Computed values

Q: What does ωB97X-D3(BJ) give for SiH$_2$Cl$_2$ + GeH$_3$ → SiH$_2$Cl + GeH$_3$Cl (abstraction, gas phase)?
A: The r(Ge–Cl) for the bond formed in the second product is 2.15 Å, the Mayer bond order of the new Ge-Cl bond in the second product is 1.01 and the Hirshfeld atomic charge of Ge in the second reaction product is 0.33 e.

Q: What does ωB97X-D3(BJ) give for the gas-phase protonolysis TS for GeCl$_2$(NH$_2$)$_2$ + NH$_3$ → GeCl(NH$_2$)$_3$ + HCl (on the singlet surface)?
A: The r(Ge–Cl) for the bond being broken is 3.38 Å, the Mayer bond order of the breaking Ge–Cl bond is 0.12, the r(H–N) for the bond being broken is 1.41 Å, the Mayer bond order of the breaking H–N bond is 0.30, the r(Ge–N) for the bond being formed is 1.87 Å and the Mayer bond order between the bond-forming Ge and N atoms is 0.94.